monoclinic RbMgCoCl5 (C2/c) by r2SCAN+U+rVV10 -> hole effective mass at 4° from the a axis 12 m_e, hole eff. mass (b direction) 14 m_e, mh* (4° from c*) 22 m_e
orthorhombic K2LiBaBr5 (Cmc2_1) by r2SCAN+rVV10 -> hole eff. mass (b direction) 2.0 m_e, hole eff. mass (a direction) 5.6 m_e, effective mass of holes in the c direction 16 m_e